Calculated properties

## VSnS$_{2}$Se$_{2}$ [P$\bar{3}$m1, #164], Sb$_\text{Sn}$, 1 out of 4
r²SCAN+D3(BJ) results
lattice constant a: 3.559 Å
lattice constant c: 11.97 Å
mean distance from the doped site to its 6 nearest neighbours: 2.580 Å
change in volume per atom: 0.379 %

## RuCuAl$_{6}$ [P2/m, #10]
r2SCAN meta-GGA results
lattice constant a: 5.460 Å
lattice constant b: 2.865 Å
lattice constant c: 8.049 Å

## Ti$_{3}$Cr$_{2}$Si$_{3}$ [P6$_{3}$/mcm, #193], substitutional vanadium impurity at the Ti site, 1 out of 12
r2SCAN meta-GGA results
lattice constant a: 7.204 Å
lattice constant c: 4.792 Å
mean distance from the doped site to its 15 nearest neighbours: 2.841 Å
change in volume per atom: -0.730 %

## Ba$_{6}$PtNi [P$\bar{3}$1c, #163]
r2SCAN meta-GGA results
lattice constant a: 7.800 Å
lattice constant c: 14.89 Å

## tetragonal AgGaS$_{2}$, Pt$_\text{Ag}$, 1 out of 8
r2SCAN meta-GGA results
lattice constant a: 5.751 Å
lattice constant c: 10.28 Å
mean distance from the doped site to its 4 nearest neighbours: 2.412 Å
change in volume per atom: -1.171 %

## Zr$_{6}$BiSb [Pm$\bar{3}$, #200]
r2SCAN meta-GGA results
lattice constant a: 5.651 Å

## ordered Hf$_{0.5}$Zr$_{0.5}$Sb$_{0.5}$As$_{0.5}$ [P6$_{3}$mc, #186], Ti$_\text{Zr}$, 1 out of 8
r2SCAN meta-GGA results
lattice constant a: 3.909 Å
lattice constant c: 13.21 Å
mean distance from the doped site to its 6 nearest neighbours: 2.756 Å
change in volume per atom: -0.815 %

## K$_{2}$Li$_{2}$ThS$_{4}$ [C2/m, #12], P$_\text{S}$ (next to 1 Li), 1 out of 16
HSE06 hybrid DFT results
lattice constant a: 14.92 Å
lattice constant b: 4.167 Å
lattice constant c: 7.594 Å
mean distance from the doped site to its nearest neighbour: 2.636 Å
change in volume per atom: 0.712 %

## SnTaNbO$_{6}$ [Cm, #8]
HSE06 hybrid DFT results
lattice constant a: 9.948 Å
lattice constant b: 3.839 Å
lattice constant c: 7.706 Å

## ScInGaN$_{3}$ [Cm, #8]
r2SCAN meta-GGA results
lattice constant a: 12.29 Å
lattice constant b: 3.404 Å
lattice constant c: 8.096 Å

## TiRhAs [Pnma, #62], Mn$_\text{Ti}$, 1 out of 8
r2SCAN meta-GGA results
lattice constant a: 6.339 Å
lattice constant b: 3.830 Å
lattice constant c: 7.399 Å
mean distance from the doped site to its 15 nearest neighbours: 2.969 Å
change in volume per atom: 0.216 %

## UPd2Si2 [Fmmm], substitutional Zn on the Pd site (ZnPd), 1/12 substitution
DFT (PBEsol) results
lattice constant a: 5.659 Å
lattice constant b: 5.656 Å
lattice constant c: 10.25 Å
mean distance from the doped site to its 4 nearest neighbours: 2.475 Å
change in volume per atom: 0.066 %